| Compound | Symmetry | Functional | Remark | CBM effective mass [m_e] |
|---|---|---|---|---|
| Janus SnSSe | - | PBE+D3(BJ) | - | 0.32 |
| K2B2ZrO6 | R-3m | PBEsol | - | 1.05 |
| Bi1 Ge1 Sc1 Te4 | R3m | r2SCAN+rVV10 | doubtful | 0.34 |
| Mg10ZnCdO12 (magnesium zinc cadmium oxide) | P-1 | PBE+D3 | - | 0.31 |
| GaVC2 (gallium vanadium carbide) | P6_3mc | PBE | - | 0.80 |
| Al1 Ga1 K1 Na1 Te4 | I222 | PBE | - | 0.29 |
| Ge1 O8 Si1 Sn2 | Immm | r2SCAN | - | 0.26 |
| Cd2MgZnTe4 (cadmium magnesium zinc telluride) | I-4 | revPBE+D3(BJ) | - | 0.11 |